DFT results

Compound; Symmetry; System; Theory; Remark; Result
the aqueous conversion of [Ce(C5H7O2)(OH)(H2O)6]²⁺ (tricapped trigonal prismatic, singlet, ligand bound by 2 carbonyl O) to [Ce(C5H7O2)(OH)(H2O)5]²⁺ (dodecahedral, singlet, ligand bound by 2 carbonyl O); -; "balanced by liquid water; ligand, in any protonation state: acetylacetonate"; LC-ωPBE-D3(BJ)/SMD//B3LYP-D4 with no outer waters; not checked against measurements; ΔG°(25 °C) -16.8 kJ mol⁻¹
amorphous In-Ga-Zn oxide (In:Ga:Zn = 1:4:1); -; "O atom (bonded to 1 In and 2 Ga; 2.32 Å from the defect) at interstitial H (charge +1; as a hydroxyl; nearest metals Ga at 2.3 Å, Ga at 2.6 Å, In at 2.7 Å, Zn at 3.0 Å and Ga at 3.2 Å)"; DFT (r2SCAN); "not checked against measurements; a learned potential made the glass; without the cell's charged background, about 0.2 eV higher per unit of positive charge; with the core hole its sign may differ"; "initial-state O 1s core-level binding energy shift relative to the O average in the defect-free film 0.17 eV; O 1s BE shift (initial state only, same atom, defective minus pristine) 0.27 eV"
elementary step Si₂H₆* → SiH₃SiH₂* + H* on NiSi(111) (Ni/Si termination) precovered with 1.9 cyclopentadienyl (Cp) per nm²; -; 1.54 nm² surface supercell; r2SCAN+rVV10//rev-vdW-DF2; "the same calculation in rev-vdW-DF2 missed its lab check on clean surfaces' barriers; getting through the layer probably has a higher barrier"; "intrinsic activation energy of the surface step, from the adsorbed reactant 0.01 eV; activation energy of the reverse reaction from the separately adsorbed products 1.48 eV; ETS − E(gas-phase reactant) -0.46 eV"
GaN (10-10) surface, otherwise clean; -; "reaction SiH3* → SiH2* + H* (decomposition of an adsorbed fragment; the group's H moves to a surface Ga atom that is three or more bonds from its site, and its Si atom bonds to a surface N atom that is two bonds from its site) at two bonded surface atoms (Ga-H and N-SiH3), surface cell area 1.32 nm²"; HSE06-D3(BJ)//r2SCAN+rVV10; r2SCAN+rVV10 missed its lab check on barriers; "activation energy 1.36 eV; reverse barrier height Eb,rev 0.73 eV"
HfO₂ on SiO₂/Si(001); -; "added S atom (bonded to 1 H at 1.34 Å and 1 Si at 2.13 Å with an angle of 97°; 0.4 Å into the amorphous SiO2 from the Si/SiO2 interface at the channel's upper face) at a Si dangling bond (backed by two Si and one O) with added SH (charge 0; at the Si/SiO2 interface at the channel's upper face) in a stack"; hybrid DFT (HSE06); one small model of the interface; ground-state IAO charge of S -0.26 e
amorphous 1:2:1 indium-gallium-zinc oxide; -; O atom (bonded to 2 Ga and 1 Zn at 1.86 to 1.98 Å), defect-free, melt-quenched sample 7; LAK on r2SCAN geometries; "such values missed their lab check; a learned potential made the glass"; nuclear quadrupole coupling constant C_Q of ¹⁷O 4.96 MHz
bare Mo(110); -; band of the Si-H stretch of SiH bonded to three Mo (one mode per cell) at the reacting site after the step SiH4 → SiH3* + H*, 1.1 nm² cell; r2SCAN+rVV10; "such values missed their lab check in r2SCAN+rVV10; the product may have lower forms"; "ω_harm 2198 1/cm; anharmonic wavenumber estimated from a Morse potential 2116 1/cm; vibrational wavenumber in the harmonic approximation with hydrogen exchanged for deuterium 1582 1/cm"
Zn on Al's site near the interface of amorphous Al2O3 on amorphous InGa3Zn2O8; -; 2.0 Å into the amorphous Al2O3 from interface 2, at a site bonded to 4 O; hybrid DFT (HSE06); one site in one model; "net spin moment, q = +1 0.00 μ_B; length of the shortest bond formed by the Zn atom, with O, charge state +1 1.876 angstrom; IAO partial charge on Zn (charge state +1) 1.56 e"
a-GaZnO (Ga:Zn = 1:2); -; "Zn atom (neighbours O at 1.89, 1.89, 2.13 and 2.14 Å; nearest metal Zn at 2.73 Å; 3.43 Å from the defect) at an O vacancy (charge +2; the missing O was bonded to 3 Zn; nearest metals Zn at 1.8 Å, Zn at 1.9 Å, Ga at 3.0 Å, Ga at 3.1 Å and Ga at 3.2 Å)"; HSE06 ΔSCF on r2SCAN geometries; "not checked against measurements; a learned potential made the glass; includes a lasting rearrangement of the glass; without the cell's charged background, about 0.2 eV higher per unit of positive charge"; Zn 2p core-level binding energy shift relative to the Zn average in the defect-free film 0.31 eV
elementary step AlCl₂I* → AlCl₂* + I* on the Al/Cu-terminated θ-CuAl₂(101) surface; -; -; rev-vdW-DF2; this method puts whole depositions too far uphill; energy change of the surface reaction, each species adsorbed on its own -0.13 eV
gaseous Si(allyl)(OMe)3; -; name: (allyl)trimethoxysilane; ωB97M-V//ωB97X-D3(BJ); -; energy change on structural relaxation of the cation after vertical ionization -0.80 eV
aluminum (Al); Fm-3m, #225; Cu–Cu solute pair (both atoms on Al lattice sites), supercell, N_sites = 108; RPBE on rescaled r2SCAN geometries; "the same calculation in r2SCAN missed its lab check on indium's pairs in Cu and Ag; may not be converged with the k-mesh"; binding energy of the lowest-energy configuration found (positive = attractive) 0.044 eV